Simulation summary

According to PBE hop and exchange barriers with kinetic Monte Carlo, the Cu overlayer formed on −2%-strained Pd(100) at T = 289 K and F = 0.001 ML s⁻¹ has an atoms incorporated in the seed via site exchange of 0.0 %. According to PBE hop and exchange barriers with kinetic Monte Carlo, Ag on Ag(100), at 390 K and 100 ML/s has an atoms incorporated in the seed via site exchange of 0.0 %.